Simulation summary

Si-site Mn at the commensurate B20 CoSi(001)/TiN(111) heterointerface, Ti-terminated on the TiN side, interfacial solute density of one atom per 1.15 nm², 6:15 surface cells in coincidence at 0°, TiN side strained by 1.5% and -2.4% by RPBE (remark: not checked against measurements; an idealized interface, with no sites tried inside the TiN; the interface was relaxed in a higher electronic state) → E_seg at the most stable segregation site, relative to a substitutional site in bulk CoSi (negative if bound) -0.54 eV
substitutional Cl on the Si sublattice at the B20 CoSi(001)/Ru(0001) coincidence interface, substitutional solute, most open Si site, 0.96 nm² of interface per solute atom, 5:15 commensurate surface cells, in-plane rotation 11.6°, ruthenium strained 2.5% and -1.4% by r²SCAN (remark: not checked against measurements; an idealized interface, with no sites tried inside the Ru; r2SCAN probably overstates its magnetism; may not be fully relaxed; the host has moments that may be an artifact; the interface was relaxed in a higher electronic state) → ΔE_seg from a substitutional site in bulk CoSi (negative = attractive) -1.69 eV
Ru-for-Co substitution at the B20 CoSi(001)//O-terminated α-quartz SiO2(0001) coincidence interface, solute on an Co site 1.0 Å from the interface, one per 1.54 nm², 8:7 cell match, 0° rotation, SiO2 strain 2.9% and 1.8% by r²SCAN (remark: not checked against measurements; an idealized interface, with no sites tried inside the SiO2; the partner has distorted; r2SCAN probably overstates its magnetism; the host has moments that may be an artifact; the interface was relaxed in a higher electronic state) → ΔE_seg from a substitutional site in bulk CoSi (negative = attractive) -0.64 eV